Calculated properties

B19 MoIr in Pmma, no. 51, (011) single crystal, in-plane transport perpendicular to [100], fully diffuse surface scattering (p = 0) | r²SCAN + a Boltzmann size-effect model (remark: not checked against measurements; its bulk resistivity comes from a calculation that missed its lab check; the phonons aren't converged) | resistivity of a 5 nm wide square wire at 295 K 26.1 μΩ-cm | resistivity of a 10 nm wide square wire at 295 K 18.6 μΩ-cm | resistivity of a 20 nm wide square wire at 295 K 14.9 μΩ-cm